When Ni$_5$ZnAl$_2$ (I4/mmm) is calculated with DFT (r2SCAN), the average QTAIM charge of Ni is -0.82 e, the average QTAIM charge of Zn is 0.21 e and the average QTAIM charge of Al is 1.94 e. When BaAg$_4$Au$_8$ (I4/mmm) is calculated with DFT (r2SCAN), the average QTAIM charge of Ba is 1.39 e, the average QTAIM charge of Ag is 0.17 e and the average QTAIM charge of Au is -0.26 e. When C$_{12}$H$_{16}$O$_5$ (P$\bar{1}$) is calculated with r2SCAN+rVV10, the average QTAIM charge of C is 0.13 e, the average QTAIM charge of H is 0.12 e and the average QTAIM charge of O is -0.72 e. We ran DFT (r2SCAN) on Mg$_2$RuZn (Imm2) and found that its average QTAIM charge of Mg is 1.54 e, its average QTAIM charge of Ru is -2.26 e and its average QTAIM charge of Zn is -0.82 e. We ran r2SCAN+rVV10 on FrK$_2$Cu$_3$As$_2$ (R$\bar{3}$m) and found that its average QTAIM charge of Fr is 0.70 e, its average QTAIM charge of K is 0.76 e, its average QTAIM charge of Cu is -0.04 e and its average QTAIM charge of As is -1.04 e. We ran DFT (r2SCAN) on La2Ag2Si3 (Cmcm) and found that its average QTAIM charge of La is 1.46 e, its average QTAIM charge of Ag is -0.37 e and its average QTAIM charge of Si is -0.73 e. We ran DFT (r2SCAN) on Li$_2$CdSiO$_4$ (Pnma) and found that its average QTAIM charge of Li is 0.90 e, its average QTAIM charge of Cd is 1.28 e, its average QTAIM charge of Si is 3.30 e and its average QTAIM charge of O is -1.59 e. We ran DFT (r2SCAN) on Na$_2$PbNpO$_6$ (P2$_1$/c) and found that its average QTAIM charge of Na is 0.89 e, its average QTAIM charge of Pb is 2.18 e, its average QTAIM charge of Np is 2.82 e and its average QTAIM charge of O is -1.13 e.